Calculated properties

DFT (r2SCAN) run on Fe3Mg2Ge in P63/mmc finished: mean interband ε″ (800–2500 nm) = 34
r2SCAN+rVV10 run on TiBi2K3Te6 in C2/m finished: n-type DOS effective mass = 1.8 m_0, effective density of states at the conduction band edge at 300 K = 6.3e+19 cm⁻³, energy difference from the first conduction band to the next with the same spin = 0.10 eV, E_CBM(opposite spin) − E_CBM = 0.54 eV, effective mass (holes) = 1.0 m_0, hole density-of-states effective mass = 1.3 m_0